Crystal	Symmetry	System	Method	Calculated Eg [eV]	expt.
orthorhombic CoZrSi	Pnma	-3% biaxial strain in the (100) plane	HISS	0.00	-
rhombohedral InSc₂S	R-3m	-3% uniaxial strain along [1-100]	MS0	0.00	-
Cs2PbF2Br4	C2/m	-	LAK	1.69	-
monoclinic GeSe₃	P2₁/m	+1.6% biaxial strain in the (001) plane	HSEsol	0.23	GeSe3 (amorphous): optical gap 2.04 eV (film, evaporated, as-deposited, Tauc plot)
Kr	Fm-3m	-	HSE06+D3	8.65	Kr (solid): band gap 11.6 eV (direct)
monoclinic CuMgKSe₂	P2/c	-	DD-PBE0	3.56	-
monoclinic CdAg₂SiS₃Te	Pm	-	hybrid DFT (HSE06)	1.46	-
YFeNi4	F-43m	-	DFT (r2SCAN)	0.00	-
Ruddlesden–Popper V₂Sr₃O₇	-	at 4.5 GPa	hybrid DFT (HSE06)	0.00	-
tetragonal Ni₂HfSi₂	I4/mmm	+0.75% uniaxial strain along [100]	hybrid DFT (HSE06)	0.00	-
hexagonal CoLa	P6₃/mmc	+0.5% biaxial strain in the (0001) plane	HLE17	0.00	-
hexagonal Sc₃Sb₂Te	P6₃/mmc	+2% uniaxial strain along [1-100]	hybrid DFT (HSE06)	0.00	-
hexagonal SnTa₄C₂As	P-6m2	+2.4% biaxial strain in the (0001) plane	HSE12s	0.00	-
cubic RhAuRb₂F₆	Fm-3m	-	M08-SO	6.23	-
hexagonal AgCa₂LiP₂	P-6m2	-	LC-ωPBE	5.49	-
cubic Pb₂Lu₂O₇	Fd-3m	-	MVS	1.90	-